DFT-r2SCAN run on Σ = 5 (210) symmetric tilt boundary about [001] in fcc aluminum decorated with substitutional gallium, boundary area 0.18 nm² per gallium atom, laterally clamped tension normal to the boundary at 0 K, bicrystal with 32 sites, least width 4.0 Å, boundary spacing 15 Å, clean bicrystal length as gauge length, tension counted positive finished: normal stress (at 12% strain) = 6.5 GPa
DFT-r2SCAN run on amorphous indium zinc oxide with an atomic In:Zn ratio of 2:1, In atom (bonded to 7 O; to 6 O without the defect; 2.74 Å from the defect) at interstitial H (charge -1; as a hydroxyl; nearest metals In at 2.5 Å, Zn at 2.6 Å, In at 2.7 Å, In at 2.9 Å and In at 2.9 Å) (remark: not checked against measurements; a learned potential made the glass; it may ionize in a larger cell; metals trap two of the electrons, and in HSE06 such forms are almost never as stable as charge +1; includes a lasting rearrangement of the glass; without the cell's charged background, about 0.2 eV higher per unit of positive charge; with the core hole its sign may differ) finished: initial-state In 1s binding-energy shift (relative to its element's mean in the defect-free film) = 0.19 eV, initial-state In 1s binding-energy shift (relative to the same atom without the defect) = -0.20 eV
PBE0-D3(BJ)//ωB97X-D3(BJ) run on gas-phase EI fragmentation RuHCl3 + e⁻ → [RuHCl2]⁺ + Cl + 2e⁻ (remark: not checked against measurements; a ground state's spin is unsure) finished: thermochemical threshold energy at 0 K = 12.06 eV
r2SCAN+rVV10 run on polar orthorhombic (Pca21) Hf0.5Zr0.5O2 with Sm on 18.8% of the cation sites and compensating vacancies on 4.69% of the O sites, stress-free, one quasi-random Hf13Zr13Sm6O61 cell (remark: the polar phase is strongly distorted; a more distorted form of the stress-free polar phase is lower) finished: volume per cation site = 35.02 Å³, mean polar displacement of the anions from their fluorite sites = 0.229 Å
DFT-r2SCAN run on added hydrogen atom in amorphous Pd78Cu6Si16, averaged over supercells, no ZPE correction (remark: this method missed its lab check on diffusion barriers; a lowest site has an imaginary mode, so a lower one may exist; for H in metallic glasses such barriers are mostly above the measured ones; a learned potential made the glass) finished: activation energy of diffusion = 0.30 eV
r2SCAN on HSE06 geometries run on 4H-SiC in P63mc, Ti on Si's site next to a vacancy of C, 4H polytype, charge +1, spin 1/2, on the hexagonal site of C and the quasi-cubic site of Si, about Cs symmetry, nucleus: Ti with 3 C at 2.00 to 2.13 Å, part of the defect and with the most spin (remark: transition-metal guests' couplings missed their lab check; the orbital term is left out, and may be large; in a test radical the isotropic part was over 25% off the all-electron value) finished: axial ⁴⁷Ti hyperfine coupling b (A∥ = a + 2b) = 6.03 MHz
DFT-r2SCAN run on Rh in Fm-3m, Al-C pair (Al on Rh's site and interstitial C), 108-site supercell, 4.27 Å apart, sharing 1 host neighbour, C beside 6 Rh (remark: not checked against measurements) finished: binding energy (positive if they attract) = 0.050 eV
rev-vdW-DF2//r2SCAN+rVV10 run on amorphous SiO2 with 4.1 OH per nm², carrying the product of O-H* + Mo(PhEt)2 → O-Mo(PhEt)(PhEt·H)*, reaction Mo(PhEt)(PhEt·H)* + H2 → MoH(PhEt)(PhEt·H)* + H* (with that H on an atom that held the fragment), cell footprint 1.45 nm² (remark: not checked against measurements; a lower path may exist; a structure isn't fully relaxed; one patch of a glass that a learned potential made; the precursor's own reaction is doubtful; the saddle covers only part of the step; the slab has a lower form) finished: activation barrier (from the adsorbed state) = 1.03 eV, transition-state energy (relative to the separated reactants) = 0.95 eV